Compound & System & Method & Remark & Electronic energy of the S = 1/2 state relative to the S = 3/2 state [eV] \\
\hline
gaseous Mo(NMe2)2⁺ & quartet, cation of: bis(dimethylamido)molybdenum & PBE0-D3(BJ)//ωB97X-D3(BJ) & the doublet is spin-contaminated, so the true gap may differ much & 0.58 \\